{"formula": "PdNi2Al", "sg": "#123", "case": "-1.5% uniaxial deformation along [001]", "xc": "HISS", "remark": "doubtful: it relaxed to a cell whose proportions differ from the given one's by over 8%", "magnetic moment per atom [μB/atom]": 0.29}
{"formula": "AlInGaBAs4", "sg": "Pm", "case": "at 1.5 GPa", "xc": "PET-OMat-S (machine-learned potential)", "remark": "without LO-TO splitting", "highest phonon wavenumber at q = 0 (without LO–TO splitting) [1/cm]": 558}
{"formula": "Ti3In", "sg": "Pmmn", "xc": "PBEsol", "electrical resistivity at 300 K [micro-ohm cm]": 72.7}
{"formula": "InFeB2O6", "sg": "#148", "case": "+2% [11-20] uniaxial strain, lateral dimensions fixed", "xc": "PBEsol", "remark": "not the ground state", "magnetic moment per atom [μB/atom]": 0.50}
{"formula": "TiV2Au", "sg": "#216", "xc": "r2SCAN", "electrical resistivity at 300 K [micro-ohm cm]": 51.8}
{"formula": "ordered Cd0.2Zn0.8Te", "sg": "#156", "xc": "PBEsol", "mean atomic volume [Å³/atom]": 29.1}
{"formula": "CdMg3S3Se", "sg": "#160", "xc": "SevenNet-0 (machine-learned potential)", "C44 [GPa]": 15.39, "νH": 0.343, "polycrystalline longitudinal sound velocity [km/s]": 5.021, "vt (polycrystal) [km/s]": 2.457, "Debye temperature from elastic constants [K]": 281.7}
{"formula": "Na3WO3F3", "sg": "R3", "xc": "r2SCAN", "calculated VBM–CBM gap [eV]": 5.04}
{"formula": "SrMgAl", "sg": "#129", "xc": "PBEsol", "density of states within about 0.2 eV of the Fermi energy [states/eV per atom]": 0.674, "isotropic shear modulus μ (Hill approximation) [GPa]": 18.73, "isotropic Young's modulus in the Voigt–Reuss–Hill (VRH) scheme [GPa]": 47.30, "C11 [GPa]": 57.44, "C12 [GPa]": 18.69, "C13 [GPa]": 26.08}
{"formula": "YGaCO", "sg": "#186", "xc": "PBEsol", "harmonic average of the effective mass of holes over crystal directions [m_e]": 0.483, "isotropic shear modulus μ (Hill approximation) [GPa]": 94.37, "isotropic Young's modulus in the Voigt–Reuss–Hill (VRH) scheme [GPa]": 235.7, "C11 [GPa]": 298.7, "C12 [GPa]": 81.67}
{"formula": "MgHg2Cd3S3Te3", "sg": "#157", "xc": "r2SCAN", "mean atomic volume [Å³/atom]": 29.8}
{"formula": "ordered Cd0.5Hg0.5Se", "sg": "#8", "case": "under biaxial strain of +1.5% in the (001) plane", "xc": "Stillinger-Weber (force field)", "remark": "without LO-TO splitting", "highest phonon wavenumber at q = 0 (without LO–TO splitting) [1/cm]": 243}
{"formula": "TaNbCu2Si4", "sg": "#99", "xc": "WC", "density of states within about 0.2 eV of the Fermi energy [states/eV per atom]": 0.179}
{"formula": "TaRuGe", "sg": "#187", "xc": "r2SCAN", "electrical resistivity at 300 K [micro-ohm cm]": 29.1}
{"formula": "InGa3PAs3", "sg": "#160", "case": "+1% uniaxial deformation along [1-100]", "xc": "CHGNet 0.3.0 (machine-learned potential)", "remark": "without LO-TO splitting", "highest phonon wavenumber at q = 0 (without LO–TO splitting) [1/cm]": 217}
{"formula": "AgAlGeSe4", "sg": "#82", "xc": "LDA", "harmonic average of the effective mass of holes over crystal directions [m_e]": 0.271}
{"formula": "RbNaCdO2", "sg": "#12", "xc": "r2SCAN", "remark": "without LO-TO splitting", "highest phonon wavenumber at q = 0 (without LO–TO splitting) [1/cm]": 477}
{"formula": "Ag3Si", "sg": "#12", "xc": "HSE06", "mean atomic volume [Å³/atom]": 16.9}
{"formula": "Ra2LaSbO6", "sg": "#148", "case": "+1.5% [11-20] uniaxial strain, lateral dimensions fixed", "xc": "PBEsol", "lowest zone-center optical phonon frequency (negative if imaginary) [1/cm]": 29.19, "mean clamped-ion dielectric constant": 4.476, "n∞ (orientational average)": 2.116}
{"formula": "IrAg2CuAl4", "sg": "#156", "xc": "PBEsol", "C33 [GPa]": 195.5, "C44 [GPa]": 31.83, "νH": 0.361, "polycrystalline longitudinal sound velocity [km/s]": 4.898, "vt (polycrystal) [km/s]": 2.283, "Debye temperature from elastic constants [K]": 306.9}
{"formula": "Al3InPAs3", "sg": "#8", "xc": "PET-OMat-S (machine-learned potential)", "mean atomic volume [Å³/atom]": 19.3}
{"formula": "Pd3Zn", "sg": "#221", "xc": "r2SCAN", "mean atomic volume [Å³/atom]": 14.5}
{"formula": "Ag2Al", "sg": "C2/c", "case": "on the lattice of Ag2In", "xc": "SOGGA11", "calculated VBM–CBM gap [eV]": 0.00}
{"formula": "TaV2S6", "sg": "#148", "xc": "LDA", "magnetic moment per atom [μB/atom]": 0.16}